DFT results

| Crystal | Space group | System | Functional | Remark | Result |
|---|---|---|---|---|---|
| Y4ZnPTe2 | P2/m | - | r²SCAN+rVV10 | - | plasma energy 2.02 eV; Fermi velocity v_F (rms) 2.98 ×10⁵ m/s; ρλ 39.6 ×10⁻¹⁶ Ω m²; minimum plasma energy ħω_p 1.91 eV; maximum Drude plasma frequency 2.12 eV; ρ × λ (best axis) 37.1 ×10⁻¹⁶ Ω m² |
| Sr2AuN (strontium gold nitride) | No. 63 | neutral V_Sr, site 4c at 0 0.29 0.25, Sr-rich | r²SCAN | ends as Au on Sr's site beside a vacancy of Au | formation enthalpy 2.85 eV |
| Zr-Ni-Au compound ZrNiAu | No. 107 | - | r²SCAN | - | zz component of the Au electric-field-gradient tensor in its principal axis system -15.5 ×10²¹ V/m²; EFG asymmetry parameter η at the Au site 0.00; absolute value of the nuclear quadrupole coupling constant of gold 205 MHz; highest zero-field quadrupole resonance frequency of the Au nuclei 102 MHz |
| BaAuZnGe2 (barium gold zinc germanide) | No. 119 | - | r²SCAN | - | bulk/shear modulus ratio 2.84; speed of sound (transverse waves) 1.70 km/s; average sound velocity 1.90 km/s; Debye temperature θ_D 202 K |
| Na3Fe2Cl8 (sodium iron chloride) | No. 12 | - | HSE | - | calculated E_g 0.50 eV |
| Cmc21 Bi2SiO5(100) on C2/c BiO2(100) | - | - | r²SCAN+rVV10 with HSE06 band edges | this method missed its lab check | barrier height for electrons going from BiO2 to Bi2SiO5 1.81 eV |
| VCoB (vanadium cobalt boride) | No. 189 | - | r²SCAN + spin-orbit coupling | - | orbital contribution to the Co magnetic moment with spins oriented along the c axis 0.026 Bohr magnetons |
| BaPdPtGa | R3m | - | r²SCAN | - | zz component of the Pt electric-field-gradient tensor in its principal axis system 22.2 ×10²¹ V/m²; EFG asymmetry parameter η at the Pt site 0.00 |
| calcium hexaaluminate | No. 194 | holes | r²SCAN + spin-orbit coupling | - | maximum PF/τ at 300 K 4.6 ×10¹⁰ W/(m K² s); maximum PF/τ at 600 K 6.7 ×10¹⁰ W/(m K² s); maximum PF/τ at 900 K 7.1 ×10¹⁰ W/(m K² s) |
| Y3Fe6CoNi2 | R-3m | - | r²SCAN + spin-orbit coupling | - | orbital contribution to the Fe magnetic moment with spins oriented along the c axis 0.051 Bohr magnetons; orbital magnetic moment of iron with spins along the a axis 0.053 Bohr magnetons |
| CeH2LaS2 | No. 187 | - | r²SCAN | - | valence-band hole effective mass within the ab plane 23 m_0 |
| indium monosulfide | No. 194 | - | r²SCAN + spin-orbit coupling | - | undoped conductivity σ along lattice vector a divided by scattering time τ at 600 K 1.1e-05 ×10¹⁸ per Ω m s; σ_cc/τ at zero doping and T = 600 K 2.4e-05 ×10¹⁸ per Ω m s |